a-InGaZnO<sub>4</sub> model prepared by cooling at 3 K/ps, Zn atom (neighbours O at 2.02, 2.06, 2.07 and 2.12 Å; H at 1.72 Å; nearest metal Zn at 2.82 Å; 1.72 Å from the defect) at an O vacancy with one H 4.4 Å away (charge +1; as H on metal; the missing O was bonded to 2 Ga and 1 Zn; the metals nearest to the vacant site are Ga at 1.8 Å, Ga at 2.0 Å, Zn at 2.7 Å, Zn at 2.9 Å and Zn at 3.2 Å) by r2SCAN ΔSCF (remark: not checked against measurements; a learned potential made the glass; without the cell's charged background, about 0.2 eV higher per unit of positive charge) -> Zn 2p binding energy relative to the average for zinc in the defect-free film -0.08 eV
amorphous In-Ga-Zn oxide (In:Ga:Zn = 2:1:2), random atom, defect-free by r2SCAN ΔSCF (remark: not checked against measurements; a learned potential made the glass) -> mean Zn 2p binding energy of 14 sites minus that of all Zn atoms in the defect-free film 0.01 eV, shift in Zn 2p core-electron binding energy (ΔCEBE) from the Zn average of the film without defects, minimum of 14 sites -0.34 eV, shift in Zn 2p core-electron binding energy (ΔCEBE) from the Zn average of the film without defects, maximum of 14 sites 0.40 eV, intersite spread in the chemical shift of the Zn 2p photoelectron binding energy (1σ, 14 sites) 0.21 eV, mean Zn 2p binding energy of the 9 sites bound to 4 O minus that of all Zn atoms in the defect-free film 0.05 eV, mean Zn 2p binding energy of the 5 sites bound to 5 O minus that of all Zn atoms in the defect-free film -0.06 eV
amorphous In-Zn-O with In:Zn = 1:5, Zn atom (neighbours O at 1.94, 1.97 and 2.09 Å; H at 1.66 Å; nearest metal Zn at 2.46 Å; 1.66 Å from the defect) at interstitial H (charge -1; as H on metal; nearest metals Zn at 1.7 Å, Zn at 1.7 Å, Zn at 2.6 Å, In at 2.6 Å and In at 3.3 Å) by LAK ΔSCF on r2SCAN geometries (remark: not checked against measurements; a learned potential made the glass; usually not the lowest form at this charge; without the cell's charged background, about 0.2 eV higher per unit of positive charge) -> Zn 2p binding energy relative to the average for zinc in the defect-free film 0.46 eV
amorphous Ga-Zn-O with Ga:Zn = 1:2, metal atom (of those within 4 Å) whose 1s level changes most at an O vacancy (charge +2) by LAK ΔSCF on r2SCAN geometries (remark: not checked against measurements; a learned potential made the glass; without the cell's charged background, about 0.2 eV higher per unit of positive charge; most sites include a lasting rearrangement of the glass) -> Zn 2p XPS binding-energy shift from the element's average in the defect-free film (mean over 25 Zn-occupied sites) 0.51 eV, minimum Zn 2p core-level binding-energy shift over 25 Zn sites (relative to the Zn mean in the defect-free film) -1.04 eV, highest zinc 2p binding-energy shift among the 25 sites occupied by zinc, with that element's mean in the defect-free film taken as zero 1.09 eV, mean Zn 2p binding energy of the 14 sites bound to 3 O minus that of all Zn atoms in the defect-free film 0.72 eV, mean Zn 2p binding energy of the 11 sites bound to 4 O minus that of all Zn atoms in the defect-free film 0.24 eV
amorphous Ga-Zn-O with Ga:Zn = 1:5, Zn atom (neighbours O at 1.94, 1.96 and 2.02 Å; H at 1.73 Å; nearest metal Zn at 2.89 Å; 1.73 Å from the defect) at an O vacancy holding two H (charge +2; as one H on metal and a hydroxyl; the missing O was bonded to 4 Zn; nearest metals Zn at 1.9 Å, Zn at 2.0 Å, Zn at 2.4 Å, Zn at 2.7 Å and Zn at 3.5 Å) by r2SCAN ΔSCF (remark: not checked against measurements; a learned potential made the glass; without the cell's charged background, about 0.2 eV higher per unit of positive charge) -> Zn 2p binding energy relative to the average for zinc in the defect-free film 0.34 eV
amorphous In-Zn-O with In:Zn = 1:3, Zn atom (with a share of the trapped electrons; neighbours O at 1.95, 2.02 and 2.12 Å; nearest metal Zn at 2.48 Å; 1.62 Å from the defect) at an O vacancy (charge 0; the missing O was bonded to 4 Zn; nearest metals Zn at 1.6 Å, Zn at 1.8 Å, Zn at 1.9 Å, Zn at 2.1 Å and Zn at 3.5 Å) by LAK ΔSCF on r2SCAN geometries (remark: not checked against measurements; a learned potential made the glass) -> Zn 2p binding energy relative to the average for zinc in the defect-free film 0.12 eV
amorphous Ga-Zn-O with Ga:Zn = 1:1, Zn atom (neighbours O at 1.95, 1.99, 2.00 and 2.24 Å; nearest metal Zn at 2.76 Å; 3.96 Å from the defect) at an O vacancy (charge +2; the missing O was bonded to 2 Ga and 2 Zn; nearest metals Ga at 1.9 Å, Zn at 2.2 Å, Zn at 2.3 Å, Ga at 3.3 Å and Zn at 3.6 Å) by LAK ΔSCF on r2SCAN geometries (remark: not checked against measurements; a learned potential made the glass; includes a lasting rearrangement of the glass; without the cell's charged background, about 0.2 eV higher per unit of positive charge) -> Zn 2p binding energy relative to the average for zinc in the defect-free film 0.83 eV
amorphous oxide with a metal composition of In:Ga:Zn = 1:4:1, Zn atom (neighbours O at 1.91, 1.97, 2.02 and 2.13 Å; nearest metal In at 3.09 Å; 1.99 Å from the defect) at an O vacancy (charge +2; the missing O was bonded to 2 Ga and 1 Zn; nearest metals Zn at 2.0 Å, Ga at 2.4 Å, Ga at 3.0 Å, Zn at 3.5 Å and In at 3.6 Å) by LAK ΔSCF on r2SCAN geometries (remark: not checked against measurements; a learned potential made the glass; without the cell's charged background, about 0.2 eV higher per unit of positive charge) -> Zn 2p binding energy relative to the average for zinc in the defect-free film 0.50 eV
amorphous SiO<sub>2</sub> film on amorphous InGaZnO<sub>4</sub>, Zn atom (bonded to 4 O at 1.94 to 2.22 Å and 1 Cl at 2.43 Å; bonded to the added Cl; 0.2 Å into the amorphous InGaZnO4 from the interface) at an O vacancy with added Cl (charge +1; 2.5 Å into the amorphous InGaZnO4 from the interface) in a stack by PBEsol ΔSCF on HSE06 geometries (remark: atoms' shifts narrowly missed their lab check; one small model of the interface; includes a wider rearrangement of the stack) -> Zn 2p binding energy shift relative to the average inside the defect-free amorphous InGaZnO<sub>4</sub> 0.61 eV, initial-state term of the Zn 2p XPS chemical shift, measured from the mean peak position within the amorphous InGaZnO<sub>4</sub> layer of the model without the defect 0.37 eV, final-state relaxation component of the zinc 2p photoemission shift from the average line inside the amorphous InGaZnO<sub>4</sub> before the defect is introduced 0.24 eV
amorphous oxide with a metal composition of In:Ga:Zn = 1:2:1, Zn atom (with a share of the trapped electrons; neighbours O at 1.95, 1.97 and 2.00 Å; nearest metal In at 2.64 Å; 5.17 Å from the defect) at interstitial H (charge -1; as a hydroxyl; nearest metals In at 2.6 Å, In at 2.6 Å, Ga at 2.7 Å, Ga at 2.8 Å and Ga at 3.0 Å) by HSE06 ΔSCF on r2SCAN geometries (remark: not checked against measurements; a learned potential made the glass; metals trap two of the electrons, and in HSE06 such forms are almost never as stable as charge +1; includes a lasting rearrangement of the glass; without the cell's charged background, about 0.2 eV higher per unit of positive charge) -> Zn 2p binding energy relative to the average for zinc in the defect-free film 0.07 eV
amorphous In-Zn-O with In:Zn = 1:1, Zn atom (neighbours O at 1.92, 1.95 and 1.99 Å; H at 1.62 Å; nearest metal Zn at 2.92 Å; 1.62 Å from the defect) at an O vacancy holding two H (charge 0; as two H on metals; the missing O was bonded to 3 In and 1 Zn; nearest metals Zn at 1.9 Å, In at 2.1 Å, In at 2.2 Å, In at 2.8 Å and In at 3.0 Å) by r2SCAN ΔSCF (remark: not checked against measurements; a learned potential made the glass) -> Zn 2p binding energy relative to the average for zinc in the defect-free film 0.32 eV
amorphous In-Zn-O with In:Zn = 1:2, Zn atom (neighbours O at 1.93, 1.97, 2.02 and 2.09 Å; nearest metal Zn at 2.65 Å), quenched sample no. 3, free of defects by HSE06 ΔSCF on r2SCAN geometries (remark: not checked against measurements; a learned potential made the glass) -> Zn 2p binding energy relative to the average for zinc in the defect-free film 0.16 eV
amorphous Ga-Zn oxide (Ga:Zn = 2:1), Zn atom (neighbours O at 1.83, 1.93 and 1.95 Å; nearest metal Zn at 2.93 Å; 2.17 Å from the defect) at an O vacancy (charge +2; the missing O was bonded to 2 Ga and 1 Zn; nearest metals Zn at 2.2 Å, Ga at 2.9 Å, Ga at 3.4 Å, Ga at 3.4 Å and Zn at 3.4 Å) by LAK ΔSCF on r2SCAN geometries (remark: not checked against measurements; a learned potential made the glass; includes a lasting rearrangement of the glass; without the cell's charged background, about 0.2 eV higher per unit of positive charge) -> Zn 2p binding energy relative to the average for zinc in the defect-free film 1.08 eV
amorphous oxide with a metal composition of In:Ga:Zn = 1:3:6, Zn atom (neighbours O at 1.96, 1.98 and 2.05 Å; H at 1.58 Å; nearest metal Zn at 2.87 Å; 1.58 Å from the defect) at interstitial H (charge -1; as H on metal; nearest metals Zn at 1.6 Å, In at 2.2 Å, Zn at 2.6 Å, Ga at 2.7 Å and Ga at 3.1 Å) by LAK ΔSCF on r2SCAN geometries (remark: not checked against measurements; a learned potential made the glass; usually not the lowest form at this charge; includes a lasting rearrangement of the glass; without the cell's charged background, about 0.2 eV higher per unit of positive charge) -> Zn 2p binding energy relative to the average for zinc in the defect-free film 0.05 eV
amorphous In-Ga-Zn oxide (In:Ga:Zn = 3:1:2), Zn atom (neighbours O at 1.95, 1.96 and 2.03 Å; H at 1.63 Å; nearest metal Ga at 2.90 Å; 1.63 Å from the defect) at an O vacancy holding one H (charge -1; as H on metal; the missing O was bonded to 1 In and 2 Zn; nearest metals Zn at 1.8 Å, Zn at 2.0 Å, In at 2.1 Å, In at 3.3 Å and Ga at 3.4 Å) by r2SCAN ΔSCF (remark: not checked against measurements; a learned potential made the glass; it may ionize in a larger cell; metals trap two of the electrons, and in HSE06 such forms are almost never as stable as charge +1; without the cell's charged background, about 0.2 eV higher per unit of positive charge) -> Zn 2p binding energy relative to the average for zinc in the defect-free film 0.46 eV